Calculated properties

[r2SCAN+rVV10] Al in place of Hf paired with a vacancy of O at the 180° domain wall on (100) in polar orthorhombic (Pca21) HfO2, with the tetragonal pattern reversed and the polar layers in register, charge +1, defect at (0, 0, 0) and (0.25, -0.25, -0.25) of the non-polar parent's cell, 3-fold O site, one defect per 51 Å² of wall (remark: the defect changes its form as the wall passes): shortest bond of Al (in its preferred domain) = 1.84 Å, Bader charge of Al (in its preferred domain) = 2.58 e